Simulation summary

Task: estimate the r²SCAN result for Si on Al's site next to a vacancy of O in alpha-Al2O3 (R-3c) (in its lowest form at each charge) (remark: not checked against measurements).
Answer: (+1/-1) CTL above the VBM 5.51 eV, pressure dependence of the (+1/-1) level above EV, d(ET − EV)/dP 31 meV/GPa and d(EC − ET)/dp, +1/-1 level 18 meV/GPa

Task: estimate the DD-PBE0 on r2SCAN geometries result for an extra Cu atom in phosphosilicate glass with one P to eight Si (mean over cells' lowest sites) (remark: not checked against measurements; the glass is a bond-switching model).
Answer: (+2/+1) CTL above the VBM 3.30 eV and (+1/-1) CTL above the VBM 6.58 eV

Task: estimate the HSE result for oxygen adatom on free-standing single-layer 1T-SnS2 (remark: the same atoms are lower as another defect; one charge is never the lowest in HSE06 (negative U); such values missed their lab check).
Answer: (+2/+1) CTL above the VBM 1.19 eV, (+2/+1) CTL below the CBM 1.34 eV and vacuum-aligned ε(+2/+1) -6.25 eV

Q: What does r2SCAN with HSE06 band edges give for a substitutional In impurity at the C site in 3C-SiC (F-43m, #216) (remark: a charge may not be stable; this method missed its lab check)?
A: The (0/-1) CTL above the VBM is 2.19 eV and the (0/-1) CTL below the CBM is 0.03 eV.

Q: What does DD-RSH-CAM give for a substitutional As impurity at the O site in α-BeO (remark: the host's gap may be too wide; this method missed its lab check)?
A: The (+2/+1) CTL above the VBM is 4.29 eV, the (+2/+1) CTL below the CBM is 7.38 eV, the (+1/0) CTL above the VBM is 5.04 eV, the (+1/0) CTL below the CBM is 6.64 eV, the (0/-1) CTL above the VBM is 6.04 eV and the (0/-1) CTL below the CBM is 5.63 eV.

Q: What does dielectric-dependent range-separated hybrid r2SCAN give for CN on Se's site in free-standing monolayer 2H-WSe2 (remark: such values missed their lab check)?
A: The (+1/0) CTL above the VBM is 1.02 eV, the (+1/0) CTL below the CBM is 1.56 eV, the vacuum-aligned ε(+1/0) is -4.75 eV, the (0/-1) CTL above the VBM is 1.94 eV, the (0/-1) CTL below the CBM is 0.63 eV and the vacuum-aligned ε(0/-1) is -3.82 eV.

Q: What does DD-r2SCAN give for Ti in an interstitial position in diamond cubic Si (spin-polarized, total moment 2 μB at charge state +2 and 3 μB at charge state +1) (remark: this level is far from its measurements)?
A: The (+2/+1) CTL above the VBM is 0.06 eV and the (+2/+1) CTL below the CBM is 1.08 eV.
Experimentally, Si (Fd-3m) has a defect level above the valence band of 0.26 eV (for Ti, double donor (+/++), interstitial) and a defect level above the valence band of 0.26 eV (for Ti, double donor (+/++), tetrahedral interstitial Ti).

Q: What does HSE give for Mo-substitutional Sn in freestanding ML 2H-MoTe2 (remark: the defect holds the carrier little better than the perfect sheet does; a charge is only barely stable; such values missed their lab check)?
A: The (-1/-2) CTL above the VBM is 1.54 eV, the (-1/-2) CTL below the CBM is 0.03 eV and the vacuum-aligned ε(-1/-2) is -3.67 eV.

Q: What does r2SCAN+rVV10 give for a vacancy of Se in free-standing monolayer GeSe (puckered) (remark: such values missed their lab check)?
A: The (+1/0) CTL above the VBM is -0.09 eV, the (+1/0) CTL below the CBM is 1.70 eV, the vacuum-aligned ε(+1/0) is -5.08 eV, the (0/-1) CTL above the VBM is 1.09 eV, the (0/-1) CTL below the CBM is 0.52 eV and the vacuum-aligned ε(0/-1) is -3.90 eV.

Task: estimate the DD-RSH-CAM result for In on Si's site in Si2CN4 (Aea2) (remark: a lower state may be missing; this method missed its lab check).
Answer: (+1/0) CTL above the VBM 0.89 eV, (+1/0) CTL below the CBM 6.58 eV, (0/-1) CTL above the VBM 1.66 eV and (0/-1) CTL below the CBM 5.81 eV

Task: estimate the DD-RSH-CAM + a hydrogenic model with r2SCAN's band mass result for a substitutional H impurity at the O site in wurtzite ZnO (P6_3mc, #186) (remark: the host's gap may be too wide; this method missed its lab check).
Answer: (+1/0) CTL above the VBM 3.91 eV and (+1/0) CTL below the CBM 0.03 eV
Experimentally, ZnO (P63mc) has a defect level below the conduction band of 46 meV (for H, donor, two-electron satellite photoluminescence) and a defect level below the conduction band of 60 meV (for H, shallow donor, from muonium analogue, muon spin rotation).

Q: What does HSE give for Ta on Hf's site in HfZrO4 (P-1) (an ordered alloy) (remark: spin-orbit coupling matters here, and is left out; less sure for a partly filled d or f shell; the host's gap may be too narrow; this method missed its lab check)?
A: The (+1/0) CTL above the VBM is 4.60 eV, the (+1/0) CTL below the CBM is 0.85 eV, the (0/-1) CTL above the VBM is 5.08 eV and the (0/-1) CTL below the CBM is 0.37 eV.

Task: estimate the HISS result for H in an interstitial position in beta-Si3N4 (total spin moment of 0 μB in the +1 charge state and 1 μB in the 0 charge state, with a metastable structure in the +1 charge state) (remark: one charge is never the lowest (negative U); this method missed its lab check).
Answer: (+1/0) CTL above the VBM 4.11 eV and (+1/0) CTL below the CBM 2.52 eV

Task: estimate the G₀W₀@r2SCAN + r2SCAN relaxation energies result for interstitial Ta in α-quartz GeO2 (P3121) (remark: a lower state may be missing; spin-orbit coupling matters here, and is left out; less sure for a partly filled d or f shell; an unsure finite-size correction; the host's gap may be too narrow; the guest may have taken a host atom's site; not converged with the cell's size; not checked against measurements).
Answer: (+3/+1) CTL above the VBM 3.63 eV

Task: estimate the HISS result for Hg on Hf's site in monoclinic HfO2 (P21/c) (net spin 1 μB at charge +1 and 0 μB at charge 0) (remark: this method missed its lab check).
Answer: (+1/0) CTL above the VBM 1.47 eV and (+1/0) CTL below the CBM 5.10 eV

Q: What does r²SCAN give for interstitial O in amorphous In-Ga-Zn oxide (In:Ga:Zn = 4:1:1) (at a site where it rests at charge 0 as a peroxide ion, with O bonded to Ga at 1.94 Å, Zn at 2.11 Å, In at 2.47 Å, and O bonded to In at 2.25 Å, In at 2.29 Å) (remark: a learned potential made the glass; not checked against measurements, and a related check on crystals missed; one site in one model)?
A: The (0/-2) CTL above the VBM is 0.68 eV.

Q: What does DD-RSH-CAM give for Ru in an interstitial position in alpha-SnO (remark: an unsure finite-size correction; a lower state may be missing; less sure for a partly filled d or f shell; a charge may not be stable; the host's gap may be too wide; this method missed its lab check)?
A: The (+2/+1) CTL above the VBM is 0.28 eV, the (+2/+1) CTL below the CBM is 0.22 eV, the (+1/0) CTL above the VBM is 0.47 eV and the (+1/0) CTL below the CBM is 0.03 eV.

Task: estimate the r2SCAN+rVV10 + spin-orbit coupling result for H adatom adjacent to a vacant Mo site in suspended monolayer 2H-MoS2 (remark: such values missed their lab check).
Answer: (+1/0) CTL above the VBM 0.09 eV, (+1/0) CTL below the CBM 1.64 eV, vacuum-aligned ε(+1/0) -6.03 eV, (0/-1) CTL above the VBM 1.05 eV, (0/-1) CTL below the CBM 0.68 eV and vacuum-aligned ε(0/-1) -5.08 eV

Task: estimate the rev-vdW-DF2 result for S-substitutional Si in freestanding ML 2H-WS2 (remark: such values missed their lab check).
Answer: (+1/0) CTL above the VBM -0.24 eV, (+1/0) CTL below the CBM 2.11 eV, vacuum-aligned ε(+1/0) -6.17 eV, (0/-1) CTL above the VBM 0.71 eV, (0/-1) CTL below the CBM 1.16 eV and vacuum-aligned ε(0/-1) -5.22 eV

Task: estimate the HSE result for Si on Ga's site next to a vacancy of As in zinc-blende GaAs (F-43m) (net spin 0 μB at charge 0 and 1 μB at charge -1) (remark: the same atoms are lower as another defect).
Answer: (0/-1) CTL above the VBM 1.13 eV and (0/-1) CTL below the CBM 0.22 eV

Task: estimate the r2SCAN with HSE06 band edges result for a substitutional C impurity at the Zr site in monoclinic ZrO2 (P2_1/c, #14) (remark: a charge may not be stable; the host's gap may be too narrow; the carriers probably lie mostly on the host's atoms).
Answer: (0/-1) CTL above the VBM 4.42 eV and (0/-1) CTL below the CBM 0.79 eV

Q: What does dielectric-dependent range-separated hybrid r2SCAN give for Se-substitutional Br in freestanding ML 2H-MoSe2 (remark: such values missed their lab check)?
A: The (+1/0) CTL above the VBM is 1.45 eV, the (+1/0) CTL below the CBM is 0.98 eV, the vacuum-aligned ε(+1/0) is -4.53 eV, the (0/-1) CTL above the VBM is 2.20 eV, the (0/-1) CTL below the CBM is 0.24 eV and the vacuum-aligned ε(0/-1) is -3.79 eV.

Task: estimate the r2SCAN with HSE06 band edges result for Ag on Pb's site in PbZrO3 (Pbam) (on the 4h site with 8 O neighbours at a mean 2.73 Å) (remark: less sure for a partly filled d or f shell; the host's gap is unsure; this method missed its lab check).
Answer: (+1/-1) CTL above the VBM 0.64 eV and (+1/-1) CTL below the CBM 3.21 eV

Task: estimate the HSE result for a substitutional Er impurity at the B site in h-BN (remark: the host's gap may be too narrow; 4f levels left out).
Answer: (+1/0) CTL above the VBM 0.60 eV, (+1/0) CTL below the CBM 4.91 eV, (0/-1) CTL above the VBM 5.12 eV and (0/-1) CTL below the CBM 0.39 eV